crystal & symmetry & system & functional & result \\
\hline
Al$_4$As$_3$Sb & Pmm2, no. 25 & +0.5% (001) biaxial strain & r²SCAN & minimum optical phonon frequency ω$_{min}$ at the Γ point (imaginary modes negative) 74.34 1/cm; average κ$_L$ at 300 K 50.61 W/mK; mean phonon thermal conductivity κ$_{ph}$ at 300 K, excluding phonon-isotope scattering 51.50 W/mK \\
Ga$_3$AsSb$_2$ & P3m1, no. 156 & at a pressure of 2 GPa & GGA-PBEsol & average volume per atom 25.7 Å^3/atom \\
Zr3Ti6CN2 & C2/m & - & GGA-PBEsol & average volume per atom 14.9 Å^3/atom \\
NiAg3 & Pm-3m & - & r²SCAN & E$_f$ 0.22 eV/atom \\